Simulation summary

crystal & space group & system & method & remark & ballistic-limit conductance per cross-sectional area, current crossing the (001) plane [×10¹⁵ S/m²] & ballistic-limit conductance per cross-sectional area, current crossing the (110) plane [×10¹⁵ S/m²] & ballistic-limit conductance per cross-sectional area, current crossing the (111) plane [×10¹⁵ S/m²] \\
\hline
CsCl-type LaIn & Pm-3m, No. 221 & structure optimized with r2SCAN & DFT (r2SCAN) & the lattice has imaginary phonons at 295 K in one or more functionals & 0.228 & 0.233 & 0.228 \\